First-principles data

rock-salt magnesium selenide (Fm-3m), Bi atom occupying a Se lattice site, 1 out of 27 by r2SCAN meta-GGA → M_tot per cell 1 μB, maximum local spin moment 0.317 μB
YbNiGa (Pnma), (001) surface, 11.0 Å film by DFT (PBEsol) → electronic density of states near the Fermi level (within about 0.2 eV) 1.531 states/eV per atom
AgCuAlInTe4 (I-4) by HSEsol → theoretical bandgap 1.02 eV
Hf4TiC5 (I4/m), (100) surface, 3.6 Å film by DFT (PBEsol) → vacuum work function 3.68 eV
SC16 GaAs (Pa-3), Cu substituting for Ga, 1 in 32 by r2SCAN meta-GGA → substitution energy E_sub 1.26 eV
CrZn6 (I4/mmm), Cd substituting for Zn (site 1 of 2), 1 in 24 by SevenNet-0 (machine-learned potential) → substitution energy E_sub 0.34 eV
CsKSc2Te4 (C2/m) by r2SCAN meta-GGA → E_f -1.47 eV per atom
AlP (P42/mnm), (001) surface, 11.7 Å film by HSE06 hybrid DFT → mean nearest-neighbour distance 2.325 Å, z_max − z_min of the slab's atomic positions 10.03 Å, minimum distance between any two atoms 2.302 Å
thallium cobalt trichloride(10-10) surface (P6_3/mmc), t_film = 11.7 Å by HSE06 hybrid DFT (remark: doubtful: this k-mesh is coarse for a metal) → ionisation energy 7.13 eV
CuInHfSe4 (Imma) by B3LYP → theoretical largest gap near EF 1.232 eV, theoretical HOMO-LUMO energy gap ΔEHL 1.232 eV
ordered MoTe1.5Se0.5, two-dimensional (2D) nanosheet by HSE06 hybrid DFT (remark: doubtful) → EA 3.49 eV
cadmium cyanamide (I-42d) by WC → E_f 0.08 eV per atom